First-principles data

tetragonal cesium aluminum silicide CsAlSi (space group #129) | DFT-PBE | computed band gap 0.0 eV
orthorhombic silver antimonide Ag11Sb (space group #63), (100) surface plane | DFT-r2SCAN | work function 4.5 eV
{Y12}[Al5Ga3](Al7Ga5)O48:Ce | VASP (PBE) | lattice constant of the host 12.227 Å | emission energy 2.452 eV | vibrational width at 300 K 249 meV
trigonal LiAsTeO6 (space group #149) | r2SCAN+rVV10 | formation energy -1.4 eV/atom
zinc-doped AlSb with a dopant concentration of 10^17.5 cm⁻³, annealed at 400 °C after growth at 400 °C, an anion share of 0.27 and a hydrogen partial pressure of 10^−1 bar | Our DFT code (r2SCAN) | log10 of the holes per cm³ 17.43 | supersaturation -0.488 eV
HP1-silicon disulfide, neutral point defect Vac_Si | DFT-r2SCAN | change of the net moment by a vacancy 0.00 μB
Pd4PbBi2P (space group Imm2), (112) surface | DFT-r2SCAN | surface energy 0.7 J/m2
trigonal dysprosium hydride Dy8H (space group #164) | DFT-r2SCAN | density 8.45 g/cm³ | states at Fermi level 1.113 per eV per atom